Calculated properties

formula & system & theory & remark & result \\
\hline
low quartz (silica) & Se$_{\mathrm{O}}$, in its lowest form at each charge & DD-r2SCAN & not checked against measurements & (0/+) donor level above the valence band 3.77 eV; pressure dependence of the (+1/0) level above E$_{V}$, d(E$_{T}$ − E$_{V}$)/dP 65 meV/GPa; pressure coefficient of the (+1/0) transition level relative to the conduction band, as depth below the CBM 64 meV/GPa \\
low-density a-InGaZnO$_{4}$ (ρ = 5.53 g/cm³) & Zn atom (bonded to 4 O; 3.15 Å from the defect) at an O vacancy holding one H (charge -1; as H on metal; the missing O was bonded to 2 In and 1 Zn; nearest metals In at 2.0 Å, In at 2.1 Å, Zn at 2.7 Å, Zn at 3.5 Å and In at 3.6 Å) & r²SCAN & such values missed their lab check; a learned potential made the glass; it may ionize in a larger cell; metals trap two of the electrons, and in HSE06 such forms are almost never as stable as charge +1 & ⁶⁷Zn quadrupole coupling constant (C_Q) -21.2 MHz; quadrupolar asymmetry 0.35 \\